Simulation summary

We ran PET-MAD-S 1.6 (machine-learned potential) on a sheet of Hf₂ZrSe₃S₂Te and found that its E_mix (reference: Hf₂ZrS₅Te and Hf₂ZrSe₅Te sheets of the same type) is -0.261 meV/atom.